Relaxed structures from a DFT study of these cases:
- N on C's site with added H near the interface of nitrided SiO2 on the polar faces of 4H-SiC
- N on C's site near the interface of nitrided SiO2 on the polar faces of 4H-SiC

They can include metastable forms and reference structures, such as a clean host or a free molecule. Learned potentials proposed many of the starting structures, and made any amorphous part.

A periodic cell (C82H4N14O62Si122), relaxed in r2SCAN:
284
Lattice="11.0972 0 0 -0.4268 11.089 0 -0.4669 -0.38 26.8402" pbc="T T T"
C 7.99 0.702 0.539
C 2.031 2.058 0.71
C 6.346 6.513 0.747
C 3.291 7.287 0.687
C 0.213 7.947 0.679
C 10.134 2.939 0.791
N 5.011 1.376 0.919
C 1.22 5.056 0.858
N 8.38 8.786 0.882
N 5.411 9.565 0.861
N 2.455 10.249 0.937
N 10.549 10.97 0.893
N 7.1 3.606 0.967
N 4.199 4.283 0.967
N 9.256 5.822 1.001
Si 7.109 10.008 1.247
Si 9.734 1.135 1.301
Si 6.686 1.901 1.346
Si 5.033 7.851 1.271
Si 1.999 8.55 1.325
Si 10.052 9.288 1.289
Si 1.582 0.324 1.354
Si 3.763 2.587 1.355
Si 0.768 3.33 1.42
Si 8.782 4.134 1.425
Si 5.848 4.776 1.429
Si 2.95 5.514 1.419
Si 8.055 7.075 1.395
Si 4.145 10.757 1.355
Si -0.152 6.248 1.459
C 1.585 0.376 3.245
C 9.691 1.132 3.208
C 6.717 1.854 3.239
C 5 7.771 3.19
C 1.999 8.496 3.224
C 10.132 9.237 3.205
C 7.136 10.028 3.179
C 4.149 10.732 3.244
C 3.719 2.589 3.253
C 0.751 3.331 3.288
C 8.838 4.086 3.293
C 5.863 4.826 3.295
C 2.888 5.562 3.288
C -0.112 6.286 3.311
C 7.987 7.055 3.271
Si 8.844 10.486 3.839
Si 6.283 0.138 3.872
Si 3.293 0.868 3.884
Si 0.307 1.602 3.88
Si 8.414 2.351 3.884
Si 5.433 3.088 3.892
Si 2.46 3.827 3.904
Si 10.554 4.56 3.917
Si 7.564 5.327 3.915
Si 4.59 6.061 3.896
Si 1.598 6.785 3.901
Si 9.697 7.536 3.899
Si 6.707 8.296 3.85
Si 3.717 9.004 3.854
Si 0.728 9.737 3.867
C 8.844 10.478 5.747
C 6.282 0.135 5.778
C 3.298 0.871 5.782
C 0.31 1.603 5.776
C 8.421 2.349 5.778
C 5.44 3.092 5.78
C 2.455 3.831 5.786
C 10.557 4.568 5.796
C 7.566 5.324 5.796
C 4.588 6.06 5.783
C 1.596 6.79 5.795
C 9.698 7.535 5.787
C 6.705 8.28 5.759
C 3.72 9.001 5.766
C 0.735 9.734 5.769
Si 1.591 0.366 6.393
Si 9.698 1.107 6.39
Si 6.715 1.859 6.407
Si 3.736 2.6 6.401
Si 0.745 3.334 6.401
Si 8.842 4.084 6.401
Si 5.862 4.823 6.413
Si 2.884 5.558 6.404
Si -0.12 6.302 6.407
Si 7.989 7.049 6.413
Si 5.008 7.779 6.402
Si 2.017 8.512 6.411
Si 10.123 9.256 6.404
Si 7.138 9.994 6.397
Si 4.147 10.726 6.4
C 1.598 0.359 8.291
C 9.7 1.103 8.269
C 6.713 1.862 8.296
C 3.74 2.603 8.28
C 0.746 3.335 8.279
C 8.837 4.09 8.273
C 5.86 4.822 8.301
C 2.886 5.555 8.28
C -0.121 6.308 8.286
C 7.995 7.047 8.307
C 5.009 7.773 8.291
C 2.018 8.511 8.326
C 10.127 9.261 8.299
C 7.136 9.991 8.291
C 4.144 10.723 8.312
Si -0.113 -0.109 8.938
Si 7.992 0.626 8.925
Si 5.005 1.371 8.925
Si 2.043 2.086 8.885
Si 10.103 2.84 8.864
Si 7.142 3.594 8.931
Si 4.157 4.327 8.94
Si 1.173 5.09 8.893
Si 9.278 5.806 8.934
Si 6.29 6.545 8.94
Si 3.313 7.264 8.93
Si 0.291 8.023 8.949
Si 8.424 8.775 8.946
Si 5.434 9.487 8.932
Si 2.442 10.23 8.918
C 2.059 2.054 10.742
C 10.093 2.842 10.706
C -0.083 -0.095 10.84
C 7.988 0.63 10.811
C 4.982 1.354 10.817
C 7.146 3.597 10.824
C 4.162 4.328 10.845
C 1.176 5.097 10.756
C 9.287 5.811 10.835
C 6.297 6.548 10.837
C 3.312 7.26 10.82
C 8.43 8.793 10.842
C 5.402 9.481 10.83
N 2.444 10.208 10.828
C 0.299 8.041 10.857
Si 0.731 3.322 11.185
Si 9.702 1.159 11.438
Si 6.705 1.871 11.438
Si 8.878 4.069 11.447
Si 2.017 8.436 11.436
Si 1.589 0.409 11.524
Si 3.71 2.605 11.465
Si 5.879 4.825 11.481
Si 2.856 5.526 11.493
Si -0.106 6.279 11.505
Si 8.013 7.061 11.453
Si 5.007 7.743 11.493
Si 10.135 9.307 11.538
Si 7.122 10.008 11.461
Si 4.16 10.727 11.452
C 0.711 3.305 12.906
C 9.672 1.203 13.296
C 6.666 1.894 13.3
C 8.028 7.083 13.316
C 2.096 8.356 13.269
C 7.079 10.026 13.335
C 4.116 10.709 13.316
C 1.646 0.457 13.403
C 3.701 2.618 13.358
C 8.9 4.067 13.363
C 5.918 4.842 13.393
C 2.841 5.472 13.426
C -0.118 6.272 13.447
C 4.993 7.719 13.413
C 10.095 9.38 13.436
H 1.329 9.069 13.557
Si 6.231 0.172 13.933
Si 8.389 2.373 13.916
Si 2.203 3.71 13.895
Si -0.368 4.386 13.914
Si 7.677 5.353 13.93
Si 3.712 8.976 13.913
Si 3.327 0.9 13.969
Si 0.313 1.782 14.009
Si 5.418 3.14 13.986
Si 9.711 7.643 13.987
Si 6.715 8.278 13.974
Si 8.766 10.597 13.98
Si 4.56 5.961 14.055
Si 1.59 6.698 14.072
Si 0.169 10.509 14.613
C 0.755 3.33 15.226
O 7.952 5.461 15.548
H 6.713 8.273 15.455
O 3.446 8.998 15.522
O 3.578 0.979 15.605
O 8.341 2.198 15.558
O 8.392 10.713 15.602
N 6.223 0.43 15.675
N 5.337 3.118 15.748
O 4.554 5.703 15.701
N 9.523 7.782 15.705
N 1.62 6.835 15.849
N 0.718 9.488 15.96
Si 7.837 0.778 16.199
Si 4.989 1.48 16.279
H 0.756 3.331 16.317
Si 2.116 8.479 16.29
Si 8.995 6.319 16.441
Si 4.996 4.51 16.736
O 10.367 5.444 16.707
Si 10.457 8.764 16.782
Si 0.623 6.256 17.177
O 6.113 5.175 17.72
O 7.832 0.906 17.778
O 3.896 3.95 17.836
O 8.231 6.759 17.767
O 0.034 7.663 17.774
O 2.617 8.413 17.811
O 4.849 1.521 17.897
O 9.681 9.644 17.894
Si 6.875 6.348 18.528
O 1.18 5.644 18.601
O 5.966 7.681 18.695
O 0.277 0.621 18.81
Si 3.964 2.603 18.751
O 2.484 2 18.971
Si 9.979 10.477 19.241
Si 7.589 0.417 19.287
Si 2.475 8.848 19.347
O 6.024 10.344 19.351
O 2.075 10.416 19.368
Si 1.712 0.729 19.558
O 8.993 -0.156 19.805
Si 5.537 8.835 19.751
O 7.431 5.807 19.941
Si 0.69 6.371 20.012
O 3.947 8.772 20
O 7.361 1.762 20.149
O 10.148 6.202 20.111
O 1.437 7.834 20.087
O 4.606 2.811 20.213
O -0.414 9.807 20.578
Si 8.805 5.524 20.752
O 8.915 3.896 20.885
O 1.405 0.856 21.16
O 6.223 8.436 21.154
Si 7.892 2.722 21.352
O 1.198 5.65 21.381
Si 5.109 2.621 21.733
Si 0.194 10.676 21.832
O 6.521 3.401 21.917
O 5.426 1.08 22.15
O 8.576 6.161 22.212
O 7.601 10.414 22.155
O 8.62 1.836 22.502
Si 6.602 9.203 22.508
O 3.959 3.118 22.74
O 10.521 0.067 22.782
O 1.248 9.905 22.797
Si 8.96 0.33 22.996
Si 1.292 5.784 22.984
O 5.309 9.817 23.251
O 2.35 6.921 23.433
Si 5.272 0.245 23.528
Si 7.729 6.615 23.489
O 7.328 8.167 23.47
O 1.82 4.378 23.555
O 6.399 5.705 23.658
O -0.1 6.135 23.72
O 3.711 0.226 23.863
Si 3.176 3.664 24.031
Si 2.03 10.355 24.151
O 8.61 0.009 24.564
O 4.59 7.316 24.691
O 6.13 0.877 24.774
O 4.2 4.678 24.769
Si 5.298 5.859 24.819
O 8.636 6.529 24.806
Si 2.992 7.522 24.78
O 2.571 9.056 24.924
O 1.504 0.127 25.126
O 2.647 2.534 25.065
Si 10.129 6.051 25.083
O -0.054 2.155 25.202
O 8.269 2.369 25.344
Si 7.594 0.869 25.504
O 9.989 4.468 25.452
Si 1.423 1.65 25.673
Si 9.736 2.911 25.811
O 2.527 6.7 26.111
O -0.284 7.144 26.11
O 6.133 5.856 26.198
H 0.796 4.682 26.608

A periodic cell (C82H4N14O62Si122, charge +1, net moment 1 μB), relaxed in r2SCAN:
284
Lattice="11.0972 0 0 -0.4268 11.089 0 -0.4669 -0.38 26.8402" pbc="T T T"
C 7.983 0.704 0.54
C 2.024 2.061 0.709
C 6.339 6.516 0.748
C 3.284 7.29 0.687
C 0.206 7.95 0.679
C 10.127 2.942 0.791
N 5.003 1.38 0.921
C 1.213 5.06 0.859
N 8.372 8.789 0.884
N 5.403 9.569 0.862
N 2.448 10.252 0.938
N 10.541 10.973 0.894
N 7.092 3.609 0.97
N 4.191 4.286 0.97
N 9.248 5.825 1.004
Si 7.101 10.011 1.244
Si 1.574 0.327 1.35
Si 9.726 1.138 1.298
Si 6.679 1.903 1.344
Si 5.026 7.854 1.268
Si 1.992 8.553 1.322
Si 10.044 9.291 1.285
Si 3.755 2.591 1.352
Si 0.761 3.333 1.416
Si 8.775 4.137 1.423
Si 5.84 4.779 1.427
Si 2.942 5.517 1.418
Si 8.046 7.078 1.394
Si 4.137 10.76 1.351
Si -0.16 6.251 1.456
C 1.576 0.381 3.245
C 9.681 1.136 3.208
C 6.707 1.858 3.24
C 4.992 7.775 3.192
C 1.991 8.499 3.224
C 10.123 9.241 3.205
C 7.125 10.031 3.181
C 4.14 10.735 3.244
C 3.711 2.594 3.255
C 0.743 3.336 3.288
C 8.829 4.089 3.295
C 5.854 4.83 3.298
C 2.88 5.566 3.29
C -0.121 6.289 3.312
C 7.978 7.059 3.273
Si 6.697 8.299 3.849
Si 3.71 9.008 3.85
Si 8.834 10.49 3.833
Si 6.273 0.142 3.87
Si 3.286 0.872 3.879
Si 0.297 1.607 3.873
Si 8.405 2.355 3.881
Si 5.425 3.092 3.89
Si 2.451 3.831 3.903
Si 10.545 4.563 3.913
Si 7.555 5.33 3.912
Si 4.582 6.065 3.895
Si 1.589 6.788 3.896
Si 9.688 7.539 3.893
Si 0.719 9.741 3.859
C 8.831 10.484 5.746
C 6.27 0.139 5.783
C 3.29 0.877 5.781
C 0.297 1.61 5.774
C 8.41 2.352 5.781
C 5.431 3.096 5.785
C 2.446 3.837 5.793
C 10.547 4.571 5.798
C 7.556 5.326 5.798
C 4.579 6.065 5.788
C 1.586 6.792 5.794
C 9.686 7.537 5.784
C 6.694 8.284 5.764
C 3.712 9.007 5.766
C 0.725 9.739 5.766
Si 1.582 0.376 6.372
Si 9.686 1.111 6.384
Si 6.704 1.862 6.407
Si 3.727 2.605 6.399
Si 0.734 3.338 6.398
Si 8.831 4.086 6.397
Si 5.851 4.826 6.41
Si 2.876 5.565 6.404
Si -0.131 6.306 6.4
Si 7.977 7.051 6.406
Si 4.995 7.785 6.404
Si 2.01 8.515 6.394
Si 10.11 9.259 6.386
Si 7.125 10 6.395
Si 4.134 10.73 6.402
C 1.589 0.392 8.266
C 9.687 1.107 8.271
C 6.703 1.864 8.304
C 3.735 2.61 8.287
C 0.735 3.342 8.289
C 8.827 4.091 8.277
C 5.848 4.824 8.305
C 2.878 5.564 8.291
C -0.134 6.312 8.284
C 7.98 7.045 8.307
C 4.996 7.779 8.305
C 2.023 8.499 8.308
C 10.095 9.258 8.28
C 7.119 9.998 8.298
C 4.123 10.727 8.327
Si -0.116 -0.11 8.92
Si 7.985 0.631 8.926
Si 4.995 1.374 8.93
Si 2.038 2.097 8.877
Si 10.091 2.84 8.861
Si 7.13 3.596 8.929
Si 4.147 4.333 8.94
Si 1.162 5.101 8.884
Si 9.267 5.808 8.925
Si 6.274 6.547 8.937
Si 3.299 7.274 8.942
Si 0.287 8.034 8.937
Si 8.4 8.772 8.93
Si 5.417 9.495 8.937
Si 2.403 10.233 8.919
H 0.717 9.75 9.612
C 2.056 2.054 10.747
C 10.087 2.838 10.715
C 1.168 5.106 10.75
C -0.095 -0.098 10.848
C 7.991 0.635 10.83
C 4.98 1.364 10.831
C 7.135 3.6 10.828
C 9.274 5.808 10.834
C 6.274 6.55 10.838
C 8.408 8.784 10.831
C 5.395 9.489 10.843
C 4.146 4.339 10.854
C 3.279 7.294 10.857
C 0.286 8.03 10.866
N 2.444 10.242 10.884
Si 0.731 3.334 11.152
Si 9.706 1.155 11.444
Si 6.703 1.877 11.444
Si 8.865 4.068 11.441
Si 7.989 7.05 11.441
Si 1.58 0.418 11.521
Si 3.708 2.614 11.469
Si 5.867 4.827 11.483
Si 2.842 5.546 11.493
Si -0.12 6.268 11.498
Si 4.991 7.753 11.501
Si 1.983 8.476 11.502
Si 10.104 9.281 11.492
Si 7.117 10.005 11.458
Si 4.165 10.74 11.471
C 0.738 3.331 12.877
C 9.727 1.173 13.341
C 6.683 1.888 13.31
C 7.998 7.062 13.305
C 7.106 10.012 13.343
C 4.127 10.716 13.34
C 3.69 2.618 13.373
C 8.902 4.053 13.361
C 5.905 4.837 13.396
C 2.826 5.511 13.429
C -0.126 6.257 13.449
C 4.968 7.727 13.419
C 1.972 8.505 13.361
C 10.109 9.316 13.393
C 1.603 0.413 13.478
Si 0.357 1.844 13.902
Si 8.405 2.363 13.935
Si 2.215 3.741 13.896
Si -0.374 4.385 13.909
Si 7.664 5.335 13.934
Si 3.689 8.987 13.936
Si 6.257 0.167 13.951
Si 3.337 0.899 14.012
Si 5.426 3.135 14
Si 9.673 7.586 13.969
Si 6.7 8.267 13.981
Si 8.799 10.557 13.956
Si 4.554 5.965 14.065
Si 1.568 6.736 14.092
Si 0.712 9.746 14.079
C 0.741 3.297 15.201
O 7.957 5.458 15.545
H 6.709 8.263 15.461
O 3.636 0.97 15.632
O 8.384 2.191 15.572
O 3.481 8.962 15.553
O 8.546 10.741 15.587
N 6.293 0.411 15.69
O 4.548 5.683 15.701
N 9.501 7.786 15.675
N 5.375 3.108 15.757
N 0.735 9.44 15.818
N 1.639 6.813 15.862
Si 7.916 0.755 16.207
Si 5.053 1.47 16.305
H 0.725 3.267 16.289
Si 2.134 8.454 16.309
Si 8.99 6.327 16.443
Si 5.014 4.502 16.746
O 10.368 5.456 16.691
Si -0.627 8.789 16.707
Si 0.617 6.267 17.185
O 6.131 5.18 17.712
O 0.037 7.698 17.721
O 7.902 0.87 17.782
O 3.916 3.936 17.835
O 8.229 6.779 17.763
O 2.599 8.438 17.829
O 9.757 9.704 17.829
O 4.9 1.521 17.916
Si 6.878 6.355 18.536
O 1.166 5.665 18.605
O 5.958 7.681 18.692
O 0.283 0.656 18.827
Si 3.994 2.596 18.766
O 2.511 1.998 18.971
Si 10.01 10.479 19.226
Si 7.615 0.388 19.293
O 6.023 10.344 19.332
Si 2.47 8.862 19.373
O 2.079 10.43 19.379
Si 1.721 0.747 19.578
O 9.001 -0.238 19.794
Si 5.537 8.838 19.752
O 7.438 5.809 19.939
Si 0.686 6.377 20.031
O 3.948 8.774 20.005
O 7.409 1.742 20.145
O 10.145 6.215 20.111
O 1.429 7.84 20.091
O 4.631 2.816 20.221
O -0.377 9.811 20.558
Si 8.809 5.523 20.757
O 8.93 3.896 20.871
O 6.233 8.443 21.147
O 1.411 0.867 21.177
Si 7.92 2.714 21.351
O 1.198 5.65 21.388
Si 5.129 2.621 21.746
Si 0.207 10.672 21.832
O 6.548 3.389 21.912
O 5.435 1.075 22.149
O 8.576 6.15 22.218
O 7.587 10.431 22.157
O 8.653 1.838 22.503
Si 6.603 9.207 22.507
O 10.521 0.037 22.776
O 3.982 3.122 22.751
O 1.262 9.901 22.793
Si 8.967 0.327 23.001
Si 1.296 5.782 22.993
O 5.302 9.808 23.247
O 2.352 6.922 23.437
Si 5.274 0.238 23.527
Si 7.729 6.616 23.491
O 7.338 8.17 23.46
O 1.829 4.374 23.551
O 6.395 5.711 23.658
O -0.097 6.132 23.724
O 3.713 0.228 23.863
Si 3.184 3.663 24.037
Si 2.034 10.356 24.152
O 8.618 0.01 24.569
O 4.59 7.32 24.703
O 6.132 0.869 24.772
O 4.199 4.681 24.78
Si 5.297 5.863 24.823
O 8.634 6.533 24.808
Si 2.992 7.525 24.784
O 2.571 9.059 24.929
O 1.502 0.129 25.121
O 2.649 2.534 25.068
Si 10.126 6.052 25.084
O -0.057 2.157 25.201
O 8.264 2.37 25.344
Si 7.595 0.867 25.502
O 9.983 4.47 25.456
Si 1.421 1.652 25.669
Si 9.731 2.912 25.809
O 2.52 6.702 26.113
O -0.288 7.145 26.112
O 6.135 5.858 26.202
H 0.791 4.685 26.609

A periodic cell (C82H4N14O62Si122, charge +1, net moment 1 μB), relaxed in r2SCAN:
284
Lattice="11.0972 0 0 -0.4268 11.089 0 -0.4669 -0.38 26.8402" pbc="T T T"
C 7.981 0.703 0.532
C 2.022 2.061 0.703
C 6.341 6.515 0.744
C 3.284 7.288 0.68
C 0.206 7.949 0.673
C 10.126 2.941 0.785
C 1.214 5.06 0.849
N 5.004 1.379 0.909
N 8.372 8.784 0.872
N 5.405 9.566 0.851
N 2.447 10.251 0.928
N 10.539 10.971 0.884
N 7.094 3.61 0.961
N 4.194 4.285 0.959
N 9.247 5.824 0.997
Si 7.103 10.007 1.232
Si 1.573 0.326 1.339
Si 9.723 1.136 1.289
Si 6.679 1.905 1.333
Si 3.756 2.591 1.341
Si 5.027 7.851 1.258
Si 1.992 8.551 1.311
Si 10.042 9.288 1.275
Si 4.138 10.759 1.337
Si 0.761 3.335 1.407
Si 8.775 4.136 1.417
Si 5.841 4.778 1.422
Si 2.945 5.514 1.408
Si -0.162 6.25 1.449
Si 8.047 7.076 1.39
C 1.573 0.38 3.232
C 9.677 1.134 3.197
C 6.709 1.861 3.227
C 3.712 2.594 3.243
C 4.995 7.77 3.181
C 1.99 8.494 3.211
C 10.121 9.238 3.194
C 7.131 10.026 3.167
C 4.144 10.734 3.229
C 0.744 3.339 3.277
C 8.829 4.088 3.291
C 5.855 4.827 3.294
C 2.884 5.56 3.279
C -0.125 6.286 3.302
C 7.979 7.057 3.271
Si 6.285 0.143 3.845
Si 6.699 8.297 3.843
Si 3.712 9.002 3.829
Si 0.716 9.737 3.841
Si 8.836 10.487 3.828
Si 3.287 0.873 3.858
Si 0.29 1.612 3.852
Si 8.404 2.354 3.875
Si 5.425 3.089 3.885
Si 2.452 3.828 3.896
Si 10.545 4.561 3.909
Si 7.556 5.328 3.911
Si 4.582 6.062 3.889
Si 1.588 6.776 3.876
Si 9.689 7.538 3.891
C 6.297 0.143 5.743
C 0.283 1.622 5.741
C 3.715 8.999 5.741
C 0.722 9.734 5.742
C 8.838 10.479 5.746
C 3.291 0.877 5.756
C 8.41 2.352 5.779
C 5.43 3.092 5.783
C 2.447 3.831 5.79
C 10.546 4.569 5.798
C 7.556 5.324 5.799
C 4.579 6.062 5.786
C 1.582 6.769 5.764
C 9.688 7.537 5.787
C 6.695 8.283 5.762
Si 1.561 0.39 6.317
Si 2.002 8.487 6.343
Si 4.168 10.736 6.33
Si 9.687 1.111 6.38
Si 6.707 1.86 6.402
Si 3.726 2.598 6.397
Si 0.734 3.336 6.395
Si 8.832 4.084 6.399
Si 5.851 4.824 6.412
Si 2.875 5.56 6.401
Si -0.129 6.302 6.398
Si 7.978 7.05 6.408
Si 4.994 7.783 6.4
Si 10.117 9.258 6.394
Si 7.131 9.998 6.39
C 1.55 0.399 8.193
C 1.996 8.469 8.24
C 4.188 10.741 8.225
C 9.693 1.103 8.274
C 6.705 1.86 8.307
C 3.73 2.598 8.293
C 0.738 3.333 8.292
C 8.828 4.089 8.281
C 5.846 4.822 8.31
C 2.876 5.564 8.295
C -0.13 6.31 8.288
C 7.98 7.047 8.311
C 4.989 7.782 8.309
C 10.124 9.262 8.307
C 7.126 9.995 8.301
Si 2.437 10.239 8.513
Si -0.108 -0.105 8.925
Si 7.989 0.629 8.931
Si 4.996 1.361 8.929
Si 2.034 2.071 8.883
Si 10.094 2.838 8.866
Si 7.13 3.593 8.933
Si 4.143 4.327 8.946
Si 1.163 5.092 8.889
Si 9.268 5.807 8.929
Si 6.27 6.548 8.943
Si 3.285 7.285 8.944
Si 0.298 8.026 8.939
Si 8.412 8.774 8.938
Si 5.416 9.499 8.934
H 2.385 10.252 10.225
C 10.088 2.833 10.722
C 7.995 0.63 10.838
C 4.971 1.338 10.849
C 2.053 2.023 10.768
C 7.132 3.593 10.835
C 1.167 5.096 10.759
C 9.274 5.807 10.839
C 6.269 6.55 10.847
C 8.411 8.784 10.842
C -0.07 -0.104 10.858
C 4.141 4.331 10.865
C 3.264 7.307 10.876
C 0.305 8.041 10.873
C 5.376 9.498 10.86
Si 0.732 3.322 11.167
N 2.414 10.233 11.332
Si 8.865 4.064 11.446
Si 7.989 7.049 11.449
Si 9.716 1.146 11.451
Si 6.703 1.867 11.457
Si 3.703 2.601 11.486
Si 5.863 4.823 11.49
Si 2.838 5.542 11.505
Si -0.116 6.272 11.502
Si 4.984 7.753 11.514
Si 10.116 9.281 11.499
Si 7.116 10.005 11.472
Si 1.548 0.436 11.649
Si 1.968 8.443 11.617
Si 4.186 10.742 11.591
C 0.737 3.317 12.895
C 6.685 1.881 13.329
C 8 7.058 13.314
C 9.728 1.171 13.351
C 3.69 2.607 13.399
C 8.902 4.051 13.365
C 5.904 4.831 13.403
C 2.824 5.503 13.446
C 4.97 7.723 13.438
C 10.118 9.312 13.412
C 7.113 10.01 13.363
C 4.155 10.713 13.444
C -0.125 6.253 13.458
C 1.967 8.464 13.46
C 1.582 0.428 13.586
Si 8.409 2.362 13.944
Si 2.212 3.738 13.913
Si -0.377 4.387 13.914
Si 7.662 5.331 13.941
Si 6.279 0.166 14.006
Si 0.343 1.855 13.958
Si 5.429 3.131 14.016
Si 9.676 7.58 13.984
Si 6.705 8.261 13.995
Si 3.696 8.969 14.002
Si 8.808 10.555 13.971
Si 3.341 0.901 14.081
Si 4.555 5.958 14.076
Si 1.563 6.71 14.143
Si 0.709 9.735 14.144
C 0.726 3.323 15.222
H 6.714 8.257 15.475
O 8.409 2.2 15.583
O 7.95 5.45 15.553
O 3.492 8.924 15.618
O 8.569 10.747 15.604
N 6.327 0.424 15.738
O 3.655 0.986 15.695
O 4.55 5.683 15.712
N 9.505 7.77 15.692
N 5.393 3.114 15.773
N 1.628 6.774 15.908
N 0.736 9.415 15.876
Si 7.952 0.769 16.235
Si 5.085 1.483 16.343
H 0.707 3.309 16.31
Si 2.132 8.414 16.354
Si 8.981 6.314 16.458
O 10.349 5.434 16.726
Si -0.634 8.764 16.746
Si 5.013 4.504 16.758
Si 0.6 6.238 17.224
O 6.123 5.179 17.732
O 7.949 0.887 17.809
O 3.906 3.934 17.838
O 8.218 6.777 17.771
O 0.019 7.67 17.762
O 2.594 8.384 17.874
O 9.735 9.68 17.858
O 4.944 1.544 17.954
O 1.158 5.639 18.639
Si 6.871 6.356 18.55
O 5.952 7.682 18.7
O 0.296 0.633 18.823
Si 4 2.605 18.782
O 2.529 1.975 18.974
Si 10.011 10.471 19.242
Si 7.629 0.396 19.312
O 6.041 10.345 19.335
Si 2.476 8.842 19.407
O 2.083 10.409 19.389
Si 1.731 0.729 19.58
O 9.015 -0.221 19.826
Si 5.546 8.842 19.761
O 7.434 5.813 19.953
O 3.959 8.779 20.032
O 10.142 6.217 20.134
Si 0.683 6.364 20.058
O 1.437 7.822 20.134
O 7.403 1.746 20.163
O 4.623 2.85 20.239
O -0.372 9.798 20.569
Si 8.804 5.526 20.772
O 8.925 3.9 20.888
O 6.254 8.443 21.149
O 1.415 0.858 21.177
Si 7.918 2.717 21.368
O 1.194 5.62 21.406
Si 5.124 2.631 21.759
Si 0.211 10.666 21.837
O 6.547 3.389 21.936
O 5.42 1.079 22.146
O 8.571 6.159 22.229
O 7.586 10.435 22.171
O 8.658 1.839 22.514
Si 6.603 9.209 22.514
O 10.526 0.036 22.78
O 3.975 3.13 22.762
O 1.266 9.895 22.797
Si 8.973 0.327 23.009
Si 1.292 5.776 23.007
O 5.291 9.808 23.235
O 2.35 6.92 23.435
Si 5.269 0.238 23.522
Si 7.721 6.621 23.501
O 7.328 8.175 23.477
O 1.821 4.375 23.586
O 6.39 5.712 23.658
O -0.105 6.137 23.725
O 3.711 0.228 23.871
Si 3.182 3.664 24.052
Si 2.033 10.353 24.156
O 8.628 0.009 24.577
O 4.589 7.319 24.705
O 6.137 0.865 24.762
O 4.2 4.68 24.793
Si 5.296 5.862 24.826
O 8.626 6.533 24.818
Si 2.99 7.523 24.782
O 2.571 9.056 24.934
O 1.496 0.125 25.121
O 2.653 2.526 25.075
Si 10.119 6.052 25.084
O -0.059 2.157 25.195
O 8.261 2.371 25.34
Si 7.595 0.867 25.499
O 9.981 4.469 25.451
Si 1.417 1.649 25.667
Si 9.729 2.911 25.803
O 2.517 6.695 26.107
O -0.289 7.145 26.108
O 6.141 5.858 26.2
H 0.792 4.689 26.599
